[HSE06] wurtzite Al0.67Sc0.33N with B on 2.08% of the cation sites, stress-free, one quasi-random Al31Sc16BN48 cell (remark: not checked against measurements): a-axis lattice parameter = 3.264 Å, lattice constant c = 4.956 Å
[ωB97X-D3(BJ)] gaseous RhCp(cod), name: (1,5-cyclooctadiene)(cyclopentadienyl)rhodium: Hirshfeld charge on Rh = 0.35 e, q_Hirshfeld(Cp) = -0.14 e, Hirshfeld charge on the 1,5-cyclooctadiene ligand = -0.22 e
[transition-state theory on ωB97M-V//r2SCAN+rVV10] amorphous SiO2 with 4.1 OH per nm², reaction O-H* + Zr(NMe2)4 → O-Zr(NMe2)3* + HNMe2 (Zr(NMe2)4 = tetrakis(dimethylamido)zirconium) at a full inhibitor layer of (dimethylamino)trimethylsilane (bound by SiMe3(NMe2) + H* → SiC3H9* + C2H7N; 2.8 per nm²), less one molecule per cell,, 1.45 nm² cell, gas at 10 Pa (remark: not checked against measurements; one patch of a glass that a learned potential made; the slab has a lower form; with estimated vibrations): Arrhenius activation energy of the gaseous product's desorption step, 250 °C = 0.83 eV, log10 of the rate coefficient for desorption of the gaseous product in s⁻¹ at 250 °C = 9.4
[r2SCAN] amorphous In-Zn oxide (In:Zn = 5:1), In atom (bonded to 5 O; 3.80 Å from the defect) at an O vacancy holding two H (charge +2; as one H on metal and a hydroxyl; the missing O was bonded to 4 In and 1 Zn; nearest metals Zn at 2.0 Å, In at 2.3 Å, In at 2.6 Å, In at 2.7 Å and In at 2.8 Å) (remark: not checked against measurements; a learned potential made the glass; without the cell's charged background, about 0.2 eV higher per unit of positive charge; with the core hole its sign may differ): initial-state In 1s core-level shift (CLS) from the mean In binding energy in the defect-free film = -0.11 eV, defect-induced initial-state shift in the In 1s binding energy of the same atom = 0.10 eV
[PBE0-D3(BJ)] gaseous Cu(acac)(SMe2), acac: acetylacetonato: electric dipole moment = 3.21 D, HOMO level = -5.54 eV, calculated H-L gap = 5.01 eV, zero point energy = 498.5 kJ/mol, standard molar entropy at 298 K = 522 J/(mol K), harmonic wavenumber of the strongest infrared band = 1655 1/cm
[r2SCAN] amorphous InGaZnO4 (a-InGaZnO4), O atom (bonded to 1 In and 2 Ga; 2.77 Å from the defect) at interstitial H (charge +1; as a hydroxyl; nearest metals Ga at 2.4 Å, In at 2.5 Å, In at 2.7 Å, In at 2.9 Å and In at 3.0 Å) (remark: not checked against measurements; a learned potential made the glass; without the cell's charged background, about 0.2 eV higher per unit of positive charge; with the core hole its sign may differ): initial-state O 1s core-level shift (CLS) from the mean O binding energy in the defect-free film = 0.12 eV, defect-induced initial-state shift in the O 1s binding energy of the same atom = 0.00 eV
[transition-state theory on r2SCAN+rVV10] amorphous WO3 with 4.1 OH per nm² (a model of tungsten's native oxide), reaction O-[C5H13O2Si]* + Ru(EtCp)2 → O-Ru(EtCp)* + [C5H13O2Si]EtCp (Ru(EtCp)2 = bis(ethylcyclopentadienyl)ruthenium) at a full inhibitor layer of trimethoxy(propyl)silane (bound by Si(nPr)(OMe)3 + H* → SiC5H13O2* + CH4O; 2.0 per nm²), 1.46 nm² cell, gas at 10 Pa (remark: not checked against measurements; a structure isn't fully relaxed; from a constrained structure, not a true saddle; one patch of a glass that a learned potential made; with estimated vibrations): lg(A/s⁻¹) for the forward reaction of the adsorbed reactant, T = 250 °C = 13.2, log10 of the forward rate constant from the adsorbed state (s⁻¹) at 250 °C = -43.4
[r2SCAN+rVV10] T-phase (P42/nmc) Hf0.5Zr0.5O2 (001) film with 5 layers of metal ions and vacuum on both sides, pristine surface, alternating planes of hafnium and zirconium, indexed using lattice parameters 3.6, 3.6 and 5.2 Å (remark: the same calculation in HSE06 missed its lab check; the k-mesh can miss a band edge): depth of the bulk valence band maximum below the average of the two surface vacuum levels = 8.18 eV
[transition-state theory on PBE0-D3(BJ) with Lindemann falloff] the gas-phase reaction Al(CH3)F2 → AlF + CH3F (remark: the same calculation in ωB97M-V missed its lab check on main-group rates): log10(k_uni/s⁻¹) at 300 °C, 100 Pa N2 buffer gas = -25.3
[PBE0-D3(BJ)//ωB97X-D3(BJ)] gas-phase ion-pair formation e⁻ + InCl2(dmp) → InCl2⁻ + dmp⁺ (rearranged) + e⁻, dmp: 3-dimethylaminopropyl (remark: not checked against measurements): thermochemical onset at 0 K = 5.22 eV
[ωB97M-V//ωB97X-D3(BJ)] the gas-phase dissociation SiF3(OH) → SiF2(OH) + F (remark: not checked against measurements): bond dissociation energy D_0 = 7.04 eV
[PBEsol] perovskite BaTiO3 with 1 Ga_Ti and 1 Nb_Ti substitutions in 8 formula units, Cm symmetry, lowest in energy of the configurations tested, zero-stress cell, axes apc ≤ bpc ≤ cpc, single domain at constant strain and 0 K (remark: the same calculation in r2SCAN+rVV10 missed its lab check; seems to include a switch that may be irreversible; the cell is polar, so this may be a frozen ferroelectric's response): b-axis relative permittivity between −1 and +1 MV/cm = 128, induced polarization along b at 1 MV/cm (stiffer sense) = 5.73 μC cm⁻², energy storage density at 1 MV/cm along b, in the stiffer direction = 2.66 J/cm³, induced polarisation along the b axis at 1 MV/cm (softer polarity) = 16.75 μC cm⁻², energy stored per unit volume in a 1 MV/cm field along the softer of the ±b directions = 7.03 J/cm³
[r2SCAN on r2SCAN+rVV10 geometries] non-crystalline LaAlO3, reaction La-O + H2O → La-OH + H-O of one molecule with one La-O bond, attack at the La of one LaO8 unit, on a typical 2.48 Å bond whose leaving O is shared by 4 La at 94°, 98° and 147° to it (remark: the same calculation in r2SCAN+rVV10 missed its lab check on reaction energies; a learned potential made the glass; other bonds change too; the search is unsure in glasses with a metal; the attacked bond doesn't fully break): ΔrE relative to the infinitely separated molecule and glass, negative if exoergic = -0.20 eV
[r2SCAN-D4//ωB97X-D3(BJ)] gas-phase dissociation AlMe3(NH3) → AlMe2(NH3) + CH3 (remark: not checked against measurements): bond dissociation energy D_0 = 3.37 eV
[rev-vdW-DF2] MoOBr2 adsorbed on Si-terminated Mo3Si(110): d_max(Mo-Br) within the adsorbate = 2.81 Å, Mo–O bond length in the adsorbate = 2.04 Å
[RPBE ΔSCF on r2SCAN+rVV10 geometries] TiN(111) with a mixed O/OH termination (O:OH = 2:1) filling all sites of the next N layer, surface Ti atom (bonded to 2 O and 3 N, and to O of the adsorbate; 1.2 Å below the adsorbate-free surface's top heavy atom; one of 2 alike) beside reacted O3 (split into O (on Ti) and O2 (on Ti)), 1.08 nm⁻² coverage (remark: its lab check passed, but had no case like this; an idealized termination; other products may be lower): Ti 2p3/2 CLS relative to the substrate component = 0.32 eV
[transition-state theory on r2SCAN+rVV10] amorphous Al2O3 surface bearing 7.2 OH groups per nm², reaction O-H* + SiMe2(nOct)(NMe2) → O-SiMe2(nOct)* + HNMe2 (SiMe2(nOct)(NMe2) = (dimethylamino)dimethyl(octyl)silane), in-plane cell area 2.22 nm², pressure of the gas 10 Pa (remark: this method missed its lab check on sticking probabilities; a lower path may exist; one patch of a glass that a learned potential made; the slab has a lower form): log10(k_rev/s⁻¹) at 250 °C = -0.3, log10 of the reactive sticking coefficient at 250 °C = -5.5
[ωB97M-V//r2SCAN+rVV10] hydroxylated (-111) surface of monoclinic HfO2, bearing 2.3 terminal and 2.3 bridging OH groups per square nanometre, reaction O-H* + GaEt3 → O-GaEt2* + C2H6 (first ligand exchange), 1.31 nm² surface cell (remark: not checked against measurements; includes a rearrangement after desorption; other bonds change too): energy of desorption of the gaseous product = -0.68 eV
[PBEsol] Mn at a (10-11)[1-210] STGB in hcp Ru, replacing Ru, 7.6 solute atoms per nm² (remark: the functionals differ on the solute's moment): magnetic moment of the Mn solute = 1.03 μ_B
[PBE0-D3(BJ)/SMD//B3LYP-D4] cleavage of the Si-Si bond in the Si model cluster Si(SiH3)F2-SiH3 by HO2⁻ in aqueous solution with retention of the anion's O-O bond, 3 additional explicit H₂O, etchant at 1 mol L⁻¹, associative reaction path (remark: this method missed its lab check; the change with temperature is unreliable; rough, as its top isn't a saddle): per-bond log10 TST rate (rate in s⁻¹) for 1 M etchant at T = 80 °C = 2.8
[rev-vdW-DF2] the reaction Mo(EtCp)* + O* → Mo* + cyclo[C(CH2CH3)(O)CHCHCHCH]* on Mo(110) (remark: this method puts whole depositions too far uphill): surface reaction energy ΔE, each adsorbate in its own cell = 1.54 eV
[transition-state theory on rev-vdW-DF2//r2SCAN+rVV10] Si(111) with a single hydrogen atom chemisorbed on each first-layer silicon atom, etch step (*Si)GeHCl2 + HCl(g) → *SiH + GeHCl3(g) (HCl breaking the last Ge-Si back bond), 1.15 nm² surface cell (remark: r2SCAN+rVV10 missed its lab check on barriers): log base 10 of the number of barrier crossings per second per open site from the gas at 25 °C and 1 Torr = -24.3, log base 10 of the number of barrier crossings per second per open site from the gas at 250 °C and 1 Torr = -12.8, log base 10 of the number of barrier crossings per second per open site from the gas at 600 °C and 1 Torr = -6.5, log₁₀[k(25 °C)/s⁻¹] for reaction from the adsorbed complex = -18.9, log₁₀[k(250 °C)/s⁻¹] for reaction from the adsorbed complex = -5.9
[r2SCAN-D4/SMD//B3LYP-D4] aqueous cleavage of the Si-O bond of Si(OH)3-OSO2OH (a cluster model of SiO2 in sulfuric acid) by OH⁻, 3 additional explicit H₂O, etchant at 1 mol L⁻¹, associative reaction path (remark: this method missed its lab check; the change with temperature is unreliable): per-bond log10 TST rate (rate in s⁻¹) for 1 M etchant at T = 80 °C = 6.7
[r2SCAN+rVV10] HfO2:(Lu,Ta) in the polar Pca2₁ phase, on 3.12% and 3.12% of cation sites respectively, 0 GPa, Hf30LuTaO64 quasirandom supercell, single configuration: effective coordination number of O = 3.4, average length of bonds to O = 2.129 Å